With RPBE on r2SCAN+rVV10 geometries, we obtain for a wurtzite Al0.67Sc0.33N(0001) capacitor with short-circuited Pt(111) electrodes (8 cation planes thick, ordered alloy with zigzag chains of the rarer cation, fcc Pt strained to fit the film, abrupt single-domain model, with Ga in place of all the outermost cations at its top interface, at the bottom electrode) (remark: the same calculation in r2SCAN+rVV10 missed its lab check; includes any change in the interface's bonding) an n-type Schottky barrier for P away from the electrode relative to P toward it of -0.40 eV. With PBEsol with a finer k-mesh on r2SCAN+rVV10 geometries, we obtain for a polar Pca2_1 HfO2(001) slab between the (110) faces of two molybdenum electrodes shorted together (10 cation planes thick, bcc Mo strained to fit the film, abrupt single-domain model, polarization counted from cubic fluorite) (remark: the same calculation in r2SCAN+rVV10 missed its lab check; includes any change in the interface's bonding) an n-type Schottky barrier for P away from the electrode relative to P toward it of -0.43 eV. With PBEsol on r2SCAN+rVV10 geometries, we obtain for a polar Pca2_1 HfO2(001) slab between the (110) faces of two tungsten electrodes shorted together (8 cation planes thick, bcc W strained to fit the film, abrupt single-domain model, polarization counted from cubic fluorite, with 1/2 O removed for each outermost cation at its top interface, at the top electrode) (remark: the same calculation in r2SCAN+rVV10 missed its lab check; includes any change in the interface's bonding) an n-type Schottky barrier for P away from the electrode relative to P toward it of 0.32 eV. With PBEsol on r2SCAN+rVV10 geometries, we obtain for an MFM capacitor at V = 0 (film: Pca21 HfO2 (001), both electrodes: HfN (111) with N termination) (8 cation planes thick, rock-salt HfN strained to fit the film, abrupt single-domain model, polarization counted from cubic fluorite) (remark: the same calculation in r2SCAN+rVV10 missed its lab check; the electrode is strained by up to 5.8%; an electrode reconstructed; includes any change in the interface's bonding) an n-type Schottky barrier for P away from the electrode relative to P toward it of -0.31 eV. Calculations on a wurtzite Al0.67Sc0.33N(0001) capacitor with short-circuited Mo(110) electrodes (8 cation planes thick, ordered alloy with zigzag chains of the rarer cation, bcc Mo strained to fit the film, single domain, with 1/3 F added for each outermost cation at its top interface, at the bottom electrode) with RPBE on r2SCAN+rVV10 geometries (remark: the same calculation in r2SCAN+rVV10 missed its lab check; an interface reacted; includes any change in the interface's bonding) yield an n-type Schottky barrier for P away from the electrode relative to P toward it of -0.36 eV. With LDA on r2SCAN+rVV10 geometries, we obtain for an MFM capacitor at V = 0 (film: Pca21 Hf0.5Zr0.5O2 (001), both electrodes: TiN (111) with Ti termination) (8 cation planes thick, ordered alloy, rock-salt TiN strained to fit the film, abrupt single-domain model, polarization counted from cubic fluorite, with Sc in place of all the outermost cations and 1/2 O removed for each outermost cation at its top interface, at the top electrode) (remark: the same calculation in r2SCAN+rVV10 missed its lab check; a band edge may be pinned at the Fermi level; electrons in the film probably pin an interface's barrier; includes any change in the interface's bonding) an n-type Schottky barrier for P away from the electrode relative to P toward it of 1.42 eV. With PBEsol with a finer k-mesh on r2SCAN+rVV10 geometries, we obtain for a short-circuited capacitor of tetragonal P4mm PbTiO3(001) with VN(001) electrodes (16 cation planes thick, ending in TiO2 below and PbO above, rock-salt VN strained to fit the film, abrupt single-domain model, at the top electrode) (remark: the same calculation in r2SCAN+rVV10 missed its lab check; the electrode is strained by up to 5.3%; sensitive to spin; carriers spilled into the film in r2SCAN+rVV10, so barriers and fields reflect a pinned band edge, not the interface; electrons in the film probably pin an interface's barrier; sensitive to the k-mesh; includes any change in the interface's bonding) an n-type Schottky barrier for P away from the electrode relative to P toward it of -0.06 eV. Calculations on a shorted capacitor of polar (Pca21) Hf0.5Zr0.5O2 (001) between RuAl(110) electrodes (8 cation planes thick, ordered alloy, CsCl-type RuAl strained to fit the film, abrupt single-domain model, polarization counted from cubic fluorite, with 1/2 H added for each outermost cation at its top interface, at the top electrode) with TASK on r2SCAN+rVV10 geometries (remark: the same calculation in r2SCAN+rVV10 missed its lab check; includes any change in the interface's bonding) yield an n-type Schottky barrier for P away from the electrode relative to P toward it of -0.44 eV. Calculations on a shorted capacitor of polar (Pca21) ZrO2 (001) between W(110) electrodes (8 cation planes thick, bcc W strained to fit the film, abrupt single-domain model, polarization counted from cubic fluorite, with 1/2 O added and 1/2 H added for each outermost cation at its top interface, at the top electrode) with PBEsol on r2SCAN+rVV10 geometries (remark: the same calculation in r2SCAN+rVV10 missed its lab check; includes any change in the interface's bonding) yield an n-type Schottky barrier for P away from the electrode relative to P toward it of 0.05 eV. Calculations on FE Hf0.5Zr0.5O2(111) (Pca2_1) between (111)-oriented iridium plates with no voltage across them (6 cation planes thick, ordered alloy, fcc Ir strained to fit the film, abrupt single-domain model, polarization counted from cubic fluorite, with 1/2 O removed for each outermost cation at its top interface, at the bottom electrode) with PBEsol with a finer k-mesh on r2SCAN+rVV10 geometries (remark: the same calculation in r2SCAN+rVV10 missed its lab check; includes any change in the interface's bonding) yield an n-type Schottky barrier for P away from the electrode relative to P toward it of -0.17 eV. Calculations on a shorted capacitor of wurtzite Ga0.67Sc0.33N (0001) between V-ended VN(111) electrodes (8 cation planes thick, ordered alloy with zigzag chains of the rarer cation, rock-salt VN strained to fit the film, single domain) with RPBE on r2SCAN+rVV10 geometries (remark: the same calculation in r2SCAN+rVV10 missed its lab check; an interface reacted; rough, as the potential in the film isn't linear; includes any change in the interface's bonding) yield an n-type Schottky barrier for P away from the electrode relative to P toward it of -0.02 eV. With TASK on r2SCAN+rVV10 geometries, we obtain for a wurtzite AlN(0001) capacitor with short-circuited Pt(111) electrodes (8 cation planes thick, fcc Pt strained to fit the film, abrupt single-domain model, with 1 N added for each outermost cation at its top interface, at the bottom electrode) (remark: the same calculation in r2SCAN+rVV10 missed its lab check; an electrode reconstructed; includes any change in the interface's bonding) an n-type Schottky barrier for P away from the electrode relative to P toward it of -0.13 eV.